Computed values

| Formula | Space group | System | Theory | Remark | Result |
|---|---|---|---|---|---|
| Ba2GaVO6 | Pmm2 | - | GGA-PBE | doubtful | electron effective mass m* 1.08 m0 |
| rhombohedral InGaSbBi | No. 160 | -1.5% biaxial strain in the (10-10) plane | GGA-PBEsol | - | length of lattice vector c 22.07 Å; density 6.560 g cm⁻³; average nearest-neighbour interatomic distance 2.734 Å; d<sub>min</sub>(In–first shell) 2.800 Å; maximum first-shell In–neighbour separation r<sub>max</sub> 2.834 Å; strain perpendicular to the (10-10) plane 1.383 % |